Cr solute at the Σ5(310)[001] STGB in fcc Cu, solute coverage of one atom per 0.81 nm² by DFT (r2SCAN) (remark: not checked against measurements) → FS segregation energy with the solute in its most stable site on either fracture surface, substitutional site in bulk Cu as zero (negative = bound) -0.20 eV
tungsten at the commensurate interface between Cu(111) and the Ta-terminated (0001) surface of trigonal Ta$_2$N, 0.72 nm² of interface per solute atom, surface cell ratio 13:9, relative rotation 13.9°, residual Ta$_2$N strain -1.2% / -1.2% by DFT (r2SCAN) (remark: not checked against measurements; an idealized interface, with no sites tried inside the Ta2N; the conductor would break within itself first) → free-surface segregation energy of a solute from a substitutional site in bulk Cu to the Cu fracture surface (negative if bound) -0.19 eV
Sn-segregated Cu(001)/TiN(001) coincidence interface, 0.83 nm² of interface per solute atom, surface cell ratio 13:9, relative rotation 33.7°, residual TiN strain 1.5% / 1.5% by DFT (r2SCAN) (remark: not checked against measurements; an idealized interface, with no sites tried inside the TiN) → surface segregation energy, substitutional solute in bulk Cu to the TiN fracture surface, negative if bound 0.00 eV
Pb at the coincidence interface of Cu(111) with β-Si3N4(0001), one solute atom per 0.50 nm², matched at 9:1 surface cells, rotated by 0°, Si3N4 strained by -0.3% and -0.3% by DFT (r2SCAN) (remark: not checked against measurements; an idealized interface, with no sites tried inside the Si3N4; the conductor would break within itself first; the fracture surfaces are metastable; includes a transfer of charge that parted faces wouldn't have) → surface segregation energy, substitutional solute in bulk Cu to the Si$_3$N$_4$ fracture surface, negative if bound -2.49 eV
titanium at the coincidence interface joining Cu(111) to a graphene bilayer, 1 solute atom/0.66 nm², supercell matching 12:13 surface cells, rotation θ = 16.1°, ε(graphene) = -1.5%, -1.5% by r2SCAN+rVV10 (remark: not checked against measurements; an idealized interface, with no sites tried inside the graphene) → free-surface segregation energy from a substitutional site in bulk Cu (negative if bound) (solute on the graphene fracture surface) 3.40 eV